Calculated properties

Crystal & Symmetry & Functional & Average distance between Lu and its 2 nearest neighbours [angstrom] \\
\hline
IrLaLu5Te2 & Amm2 & PBEsol & 2.947 \\